1. Si: the Si(001) surface with 6 O added, structure 3bacde: PBEsol net change in energy since the start -7.49 eV